With DFT (r2SCAN), we obtain for InB3Sb4 (R3m) (at a pressure of 10 GPa) an a-axis lattice constant of 3.523 Å, a unit cell dimension c of 42.95 Å, a density of 6.844 g/cm³, a mean distance to the closest neighbouring atom of 2.268 Å and a mean first-shell distance ⟨R⟩ for the Sb site of 2.187 Å.

Calculations on ordered Cd0.5Zn0.5S (P-4m2) with DFT (r2SCAN) yield an a-axis lattice constant of 3.957 Å, a unit cell dimension c of 5.709 Å, a density of 4.494 g/cm³, a mean distance to the closest neighbouring atom of 2.398 Å, a minimum first-shell distance around S of 2.354 Å and a distance from sulfur to the furthest atom in its first coordination sphere of 2.531 Å.

As measured, LiMgAs (F-43m) has a = 6.21 Å. Calculations on Nowotny–Juza LiMgAs with DFT (r2SCAN) yield an a-axis lattice constant of 6.155 Å, a density of 3.024 g/cm³, a mean distance to the closest neighbouring atom of 2.665 Å and an average distance between Mg and its 4 nearest neighbours of 2.665 Å.

Calculations on SiGe (P-3m1) (-0.75% biaxial strain in the (0001) plane) with hybrid DFT (HSE06) yield an a-axis lattice constant of 3.878 Å, a unit cell dimension c of 6.468 Å, a density of 3.971 g/cm³, a mean distance to the closest neighbouring atom of 2.386 Å, a minimum first-shell distance around Ge of 2.408 Å and a distance from germanium to the furthest atom in its first coordination sphere of 2.410 Å.

Calculations on W2IrNi (Pmm2) with DFT (r2SCAN) yield an a-axis lattice constant of 2.727 Å, a b lattice parameter of 4.348 Å, a unit cell dimension c of 4.753 Å, a density of 18.23 g/cm³, a mean distance to the closest neighbouring atom of 2.669 Å and a minimum first-shell distance around W of 2.657 Å.

Calculations on In4N3As (P3m1) (uniaxial [0001] strain of -1.2%) with DFT (r2SCAN) yield an a-axis lattice constant of 3.702 Å, a unit cell dimension c of 12.24 Å, a density of 6.586 g/cm³, a mean distance to the closest neighbouring atom of 2.216 Å and an average Poisson strain of 0.341 %.

Calculations on Al2In2PAsSb2 (Fmm2) with hybrid DFT (HSE06) yield an a-axis lattice constant of 8.512 Å, a b lattice parameter of 8.624 Å, a unit cell dimension c of 12.16 Å, a density of 4.708 g/cm³, a mean distance to the closest neighbouring atom of 2.536 Å and a minimum first-shell distance around P of 2.433 Å.

With DFT (r2SCAN), we obtain for SrCaYAgSe4 (P2/m) (+1.6% biaxial strain in the (001) plane) an a-axis lattice constant of 7.323 Å, a b lattice parameter of 4.277 Å, a unit cell dimension c of 7.271 Å, a density of 4.963 g/cm³, a mean distance to the closest neighbouring atom of 2.932 Å and a minimum first-shell distance around Se of 2.868 Å.

With hybrid DFT (HSE06), we obtain for ordered Mg0.5Hg0.5Se (Pmn21) an a-axis lattice constant of 4.304 Å, a b lattice parameter of 8.541 Å, a unit cell dimension c of 6.061 Å, a density of 5.706 g/cm³, a mean distance to the closest neighbouring atom of 2.602 Å and an average distance between Se and its 4 nearest neighbours of 2.626 Å.

In experiments on BeSiN2 (wurtzite, P63mc) at ambient pressure, the density is 3.24 g/cm³ (X-ray density). With DFT (r2SCAN), we obtain for chalcopyrite BeSiN2 (I-42d) (at 7.5 GPa) an a-axis lattice constant of 4.010 Å, a unit cell dimension c of 8.050 Å, a density of 3.341 g/cm³, a mean distance to the closest neighbouring atom of 1.734 Å, a minimum first-shell distance around Si of 1.729 Å and a distance from silicon to the furthest atom in its first coordination sphere of 1.729 Å.

With DFT (r2SCAN), we obtain for Mg4Zn3O7 (I4/mmm) (-1.5% biaxial strain in the (001) plane) an a-axis lattice constant of 2.945 Å, a unit cell dimension c of 30.10 Å, a density of 5.156 g/cm³, a mean distance to the closest neighbouring atom of 2.083 Å, a minimum first-shell distance around Zn of 2.083 Å and a distance from zinc to the furthest atom in its first coordination sphere of 2.216 Å.

With DFT (PBEsol), we obtain for CoAu2CuSn2 (Immm) (uniaxial [100] strain of +0.75%) (remark: not the ground state) an a-axis lattice constant of 3.905 Å, a b lattice parameter of 4.166 Å, a unit cell dimension c of 12.72 Å, a density of 12.09 g/cm³, a mean distance to the closest neighbouring atom of 2.658 Å and a minimum first-shell distance around Sn of 2.718 Å.